Computed values

* Ga3CuP2Te2 (space group P-4m2): optB88-vdW calculated smallest direct gap 0.200 eV
* NaAg2BiBr4Cl2 (space group P1): PET-OMat-S (machine-learned potential) volume 30.3 Å³/atom
* Zr3Se2SH3Cl3 (space group Cm): r2SCAN+D3(BJ) (remark: doubtful) hole mass (harmonic mean over directions) 0.760 m_e
* Ga4TeSeS2 (space group Cm), +2% (100) biaxial strain: r2SCAN+D3(BJ) energy relative to the unstrained cell 7.023 meV/atom, mean in-plane stress, positive in tension 2.183 GPa
* Cs4Pt2S2TeSe (space group Cm), at 6 GPa: DFT (PBEsol) (remark: doubtful) mean electronic relative permittivity 7.306, long-wavelength refractive index (mean over directions) 2.703
* Zr4Si2CN (space group P-3m1), -0.75% (0001) biaxial strain: MACE-MPA-0 (machine-learned potential) volume 15.8 Å³/atom
* TiTaWCu (space group F-43m): r2SCAN meta-GGA volume 15.6 Å³/atom
* HfLi2Sr2Se5 (space group C2/m): r2SCAN meta-GGA electron effective mass 0.45 m_e
* InZrSc2 (space group P4/mmm), -1% (001) biaxial strain: PET-OMAD-S (machine-learned potential) (remark: doubtful: it relaxed to a cell whose proportions differ from the given one's by over 8%; without LO-TO splitting) highest zone-center phonon 181 cm-1
* La3YIn4S12 (space group Pm): HSE06 hybrid DFT calculated band gap 2.44 eV
* Au2InSb (space group Pm), [010] axis strained uniaxially by +1.5%: HSEsol+SOC (remark: doubtful: it relaxed to a cell whose proportions differ from the given one's by over 8%) density of states within about 0.2 eV of the Fermi level 0.335 states/eV per atom, mean Fermi velocity 10.02 10⁵ m/s, energy relative to the unstrained cell 0.428 meV/atom, uniaxial stress, positive in tension 0.283 GPa
* HgYCsBr6 (space group P312), pressurized to 3 GPa: DFT (PBEsol) (remark: without LO-TO splitting) highest zone-center phonon 216 cm-1
* Sn2Pb3Se2Te3 (space group R3m), -1.6% uniaxial strain along [1-100]: r2SCAN meta-GGA (remark: without LO-TO splitting) highest zone-center phonon 143 cm-1
* InGeTe2 (space group R-3m), [1-100] axis strained uniaxially by -0.5%: DFT (PBEsol) calculated band gap 0.00 eV
* Ag4Br2I5Cl (space group Cm): HSE06+D3(BJ) (remark: doubtful: it includes the strain energy of another functional's geometry) formation energy -0.39 eV/atom
* Cu3Ni2Pt (space group P-6m2): AM05 density of states within about 0.2 eV of the Fermi level 0.804 states/eV per atom